Computed values

Ni4IrSnP (P4/mmm) by r²SCAN -> magnetic moment per atom 0.0 Bohr magnetons per atom
CsCuIn2S4 (I-4m2) by r²SCAN -> magnetic moment per atom 0.0 Bohr magnetons per atom
LiP5 (Amm2) by r²SCAN -> magnetic moment per atom 0.0 Bohr magnetons per atom
Nd2Ti2O7 (I-42d) by r²SCAN (remark: 4f moments left out) -> magnetic moment per atom 0.0 Bohr magnetons per atom
Si7O13 (P21) by r²SCAN -> magnetic moment per atom 0.0 Bohr magnetons per atom
RhPdSi (P-62m) by r²SCAN -> magnetic moment per atom 0.0 Bohr magnetons per atom
LiScIn2Br6 (Fm-3m) by r²SCAN+rVV10 -> magnetic moment per atom 0.0 Bohr magnetons per atom
YScS3 (Cmcm) by r²SCAN+rVV10 -> magnetic moment per atom 0.0 Bohr magnetons per atom